* InTe<sub>2</sub> (space group P-3m1): r²SCAN+rVV10 integrated solar absorptance A<sub>sol</sub> of an optically flat surface 40 %, plasmonic quality factor −ε<sub>1</sub>/ε<sub>2</sub> at 532 nm 0.21, spectral reflectance at 532 nm 62 %, daylight transmittance at a film thickness of 10 nm 16 %
* BrNbO<sub>2</sub> (space group P2<sub>1</sub>/m): r2SCAN average electron effective mass 0.74 mₑ
* BaPd<sub>5</sub> (space group P6/mmm): r2SCAN ΔE<sub>f</sub> -0.4 eV atom⁻¹
* Al<sub>5</sub>Au<sub>4</sub>Zn<sub>3</sub> (space group P-43m): r2SCAN magnetization M 0.0 μ_B/atom
* Be<sub>2</sub>GeO<sub>4</sub> (space group P-1): HSE06 calculated minimum direct band gap 5.65 eV, ρ 3.89 g/cm3, signed distance to the hull of all other phases (positive above) 44 meV atom⁻¹ [measured: Be2GeO4 (R-3): density 3.868 g/cm³]
* BaHgBO3 (space group C2/m): HSE06+D3 atomic volume 17 Å³/atom
* HfSe<sub>2</sub> (space group R-3m): r²SCAN+D4 atomic volume 26 Å³/atom
* Cu<sub>4</sub>LiTi (space group F-43m): r2SCAN ΔE<sub>f</sub> 0.0 eV atom⁻¹
* BaLaP<sub>2</sub>Pd<sub>2</sub> (space group P2<sub>1</sub>): r2SCAN magnetization M 0.0 μ_B/atom
* F<sub>2</sub>O<sub>2</sub>Re (space group P4/mmm): r²SCAN+rVV10, for the best-conducting or the mean polarisation lowest plasmon energy for the most conductive or the average polarisation 2.14 eV
* BeCl<sub>2</sub>Te (space group I-4m2): r²SCAN+rVV10, from the optical spectrum Drude plasma frequency 5.23 eV
* BaF<sub>6</sub>Pb (space group Cmme): r²SCAN+rVV10 magnetization M 0.0 μ_B/atom
* ClGeI<sub>2</sub>Tl (space group Cc): HSE06 calculated band-gap energy 1.3 eV
* BaO (space group P6<sub>3</sub>/mmc): r2SCAN electron DOS mass 1.41 mₑ, minimum directional electron effective mass 0.58 mₑ, heaviest principal electron mass 0.65 mₑ, vertical energy gap from the conduction band edge to the next band up 0.99 eV, density of states effective mass of holes m<sub>dh</sub> 3.06 mₑ, minimum eigenvalue of the hole effective-mass tensor 1.37 mₑ [measured: BaO (phase not stated): electron mass 0.86 m_e (500 to 700 K, polaron, Hall mobility)]
* WReAl (space group P4/mmm): r2SCAN ρ 14.83 g/cm3, signed distance to the hull of all other phases (positive above) -20 meV atom⁻¹, atomisation energy per atom 6.63 eV atom⁻¹, electronic DOS g(E<sub>F</sub>) 0.30 per eV per atom
* Ag4CuI4Br (space group I4): HSE06 calculated band-gap energy 1.7 eV
* Br<sub>4</sub>Li<sub>2</sub>Mn (space group Cmmm): r²SCAN+U ΔE<sub>f</sub> -1.5 eV atom⁻¹
* antifluorite Rb2Te (space group Fm-3m): HSE06 calculated minimum direct band gap 2.93 eV
* In<sub>2</sub>N<sub>2</sub>ScZr<sub>3</sub> (space group P3m1): r2SCAN magnetization M 0.0 μ_B/atom
* FeLi<sub>3</sub>Ni<sub>5</sub>O<sub>9</sub> (space group Imm2): r²SCAN+U maximum local moment m<sub>max</sub> 3.95 μB, magnetization 0.22 T, absolute value of the spin polarization at E<sub>F</sub> 100 %, energy gain of the FM state over the most stable alternative spin configuration -21 meV per magnetic atom
* BaCO<sub>3</sub> (space group R3m): r2SCAN maximum electromechanical coupling coefficient k_t² 14.7 %, maximum longitudinal piezoelectric strain coefficient 23.4 pC/N, piezoelectric coefficient e<sub>33</sub> along the direction of its maximum 0.60 C/m2, maximum piezoelectric voltage constant g<sub>33</sub> 334.1 mV m/N, hydrostatic piezoelectric coefficient d<sub>h</sub> 16.6 pC/N, largest shear piezoelectric strain constant 21.4 pC/N
* Pt3AgGaGe (space group P-6m2): r2SCAN atomic volume 18 Å³/atom
* AlI<sub>3</sub> (space group R-3): HSE06+D3 ΔE<sub>f</sub> -0.7 eV atom⁻¹ [measured: AlI3 (P21/c): formation enthalpy -313.8 kJ/mol (298 K)]
* C<sub>2</sub>Sc<sub>2</sub>Zr (space group R-3m): PBEsol λ⟨ω²⟩ 362 meV², Allen–Dynes logarithmic average frequency 34.8 meV
* HgZnBO3 (space group Cm): r²SCAN+rVV10 atomic volume 14 Å³/atom
* CdGeO<sub>6</sub>Te (space group P312): HSE06 calculated band-gap energy 3.9 eV
* YbRh2Ge2 (space group I4/mmm): r2SCAN ΔE<sub>f</sub> -0.9 eV atom⁻¹
* Li<sub>2</sub>Mg<sub>2</sub>PtSr (space group P-3m1): r2SCAN atomic volume 24 Å³/atom
* MoRu2B2 (space group Cmmm): r2SCAN calculated band-gap energy 0.0 eV
* GeIrLi<sub>2</sub> (space group F-43m): PBEsol, harmonic softest optical mode frequency at q = 0 in GGA-PBEsol (negative if unstable) 176 cm-1, highest Γ-point phonon frequency without LO-TO splitting (PBEsol) 451 cm-1, PBEsol-calculated frequency of the lowest-lying cell-doubling phonon (negative for an unstable mode) 62 cm-1, GGA-PBEsol frequency of the leading phonon instability (negative, 0 if absent) 0 cm-1, upper edge of the PBEsol phonon spectrum 460 cm-1, PBEsol mean phonon frequency ⟨ω⟩ 260 cm-1
* Ba2PdTl (space group P-3m1): r2SCAN maximum local moment m<sub>max</sub> 0.01 μB, magnetization 0.01 T, absolute value of the spin polarization at E<sub>F</sub> 7 %
* B<sub>2</sub>InMg<sub>2</sub> (space group P6<sub>3</sub>/mmc): r2SCAN magnetization M 0.0 μ_B/atom